{"formula": "a-SiO₂ with a surface OH coverage of 4.1 per nm²", "case": "Mo(CO)6 adsorbed on a full inhibitor layer of pivalic acid (bound by tBuCOOH + OH* → C5H9O2* + H2O; 2.8 per nm²), 1.45 nm² cell", "xc": "transition-state theory on ωB97M-V//r²SCAN+rVV10", "remark": "not checked against measurements; one patch of a glass that a learned potential made; the slab has a lower form; with estimated vibrations", "Arrhenius desorption activation energy of the intact molecule at 250 °C [eV]": 0.49, "log10 of the rate coefficient for molecular desorption in s⁻¹ at 150 °C": 10.6, "log10 of the rate coefficient for molecular desorption in s⁻¹ at 250 °C": 11.7, "log10 of the rate coefficient for molecular desorption in s⁻¹ at 350 °C": 12.5}